Task: estimate the transition-state theory on rev-vdW-DF2//r2SCAN+rVV10 (no better than guessing on published processes) result for the initial uptake of bis(cyclopentadienyl)ruthenium with no inhibitor on pristine Ru(0001) vs. pristine amorphous Al2O3 (P_prec = 10 Pa) (remark: this method missed its lab check on sticking probabilities; first steps on ideal surfaces, not a film's selectivity; one patch of a glass that a learned potential made; the limits are for a further step that takes 1 s or no time; this approach missed its lab check on selectivity; uptake on Ru(0001) may be too high; uptake on bare Al2O3 may be too low).
Answer: lower limit of the decimal logarithm of the uptake rate on Ru(0001) relative to that on bare Al2O3 at 150 °C 21.7, lower limit of the decimal logarithm of the uptake rate on Ru(0001) relative to that on bare Al2O3 at 250 °C 18.2, lower limit of the decimal logarithm of the uptake rate on Ru(0001) relative to that on bare Al2O3 at 350 °C 15.8, upper limit of the uptake-rate contrast in decades, Ru(0001) over bare Al2O3, at 150 °C 24.6, upper limit of the uptake-rate contrast in decades, Ru(0001) over bare Al2O3, at 250 °C 23.1 and upper limit of the uptake-rate contrast in decades, Ru(0001) over bare Al2O3, at 350 °C 22.0